HSE06+D3(BJ) run on Br₂CdI₂Pb (space group No. 12), two-dimensional crystal, 3 layers (remark: doubtful) finished: average electron effective mass = 0.36 m0